At the vdW-DF level, a neutral Au interstitial in AuAg12In2Sn (P4mm) (32-atom cell, from the pure elements) (remark: doubtful: it includes the strain energy of another functional's geometry) shows an E<sub>f</sub> of 4.26 eV.
At the HSE06 hybrid DFT level, a neutral Rh-on-Nb antisite defect (site 1 of 7) in orthorhombic Nb<sub>13</sub>Rh<sub>3</sub> (Amm2, no. 38) (Nb-rich environment, 32 atoms per supercell) (remark: doubtful: it includes the strain energy of another functional's geometry) shows an E<sub>f</sub> of 0.66 eV.
According to r²SCAN+rVV10+SOC, a neutral Pd-site vacancy (13-fold site) in rhombohedral Pd<sub>4</sub>GaAl<sub>3</sub> (R3, no. 146) (32-atom host supercell, chemical potentials taken from the elemental phases) (remark: doubtful: it includes the strain energy of another functional's geometry) has an E<sub>f</sub> of 2.29 eV.
At the HSE06 hybrid DFT level, a neutral Sb-site vacancy (site 3 of 3) in orthorhombic InGa<sub>5</sub>As<sub>3</sub>Sb<sub>3</sub> (Pmm2, no. 25) (24-atom host supercell, chemical potentials taken from the elemental phases) (remark: doubtful: it includes the strain energy of another functional's geometry) shows an E<sub>f</sub> of 2.98 eV.